Simulation summary

As1 C2 Mo6 P1 [Amm2, no. 38] by DFT-HSE06 (remark: doubtful: the cell and its end members may not have kept one structure) -> ΔE<sub>mix</sub> vs. Cmcm Mo<sub>3</sub>CAs and Cmcm Mo<sub>3</sub>CP 10.41 meV per atom